First-principles data

Q: What does HSE06 ΔSCF on r2SCAN+rVV10 geometries give for a C atom (bonded to H and 2 O) of intact adsorbed HCOOH on (-111)-oriented monoclinic HfO2 with a hydroxylated surface holding 2.3 terminal OH, 2.3 bridged OH and 2.3 H2O per square nanometre (surface concentration Γ = 0.76 nm⁻²) (remark: its lab check passed, but had no case like this; at best metastable, as a reacted form is lower; less sure, as electrons probably drifted into a level that the hole pulls down)?
A: The core-level C 1s binding energy (from the vacuum level of the adsorbate-free surface, calibrated to one measured line) is 294.41 eV.

Q: What does r2SCAN ΔSCF on r2SCAN+rVV10 geometries give for a C atom (in a molecule with no bond to the surface; bonded to 2 H, O and C; one of 3 alike) of intact adsorbed Sb(OEt)3 on hydroxylated α-cristobalite SiO2(101) (single silanols, 4.9 OH/nm²) (surface concentration Γ = 0.61 nm⁻²) (remark: its lab check passed, but had no case like this; less sure, as electrons probably drifted into a level that the hole pulls down)?
A: The core-level C 1s binding energy (from the vacuum level of the adsorbate-free surface, calibrated to one measured line) is 291.89 eV.

Task: estimate the PBEsol ΔSCF on r2SCAN+rVV10 geometries result for a C atom (in C2H4; bonded to 2 H and C, and to Si of the surface) of reacted C2H4 (turned into C3H7 (with CH3 from the slab, on Si)) on Si(111), with one CH3 on each top Si atom (coverage 0.87 per nm²) (remark: other products may be lower).
Answer: core-level C 1s binding energy (from the vacuum level of the adsorbate-free surface, calibrated to one measured line) 288.08 eV